DFT results

CuGaW2O8 (C2/c, monoclinic), -1% biaxial strain in the (100) plane by GGA-PBEsol → mean atomic volume 11 Å³ per atom